Simulation summary

[detailed balance with unit sticking on r2SCAN+rVV10//rev-vdW-DF2] SiH₃OC(CH₃)(CHC(CH₃)(O))/Mo(321) (remark: the same calculation in rev-vdW-DF2 missed its lab check on binding energies; a lower, chelated state may have been missed; some starts fell apart, so it may be short-lived): desorption rate constant at 200 °C, log10(k/s⁻¹) = -31.3, desorption rate constant at 300 °C, log10(k/s⁻¹) = -22.3, desorption rate constant at 400 °C, log10(k/s⁻¹) = -16.0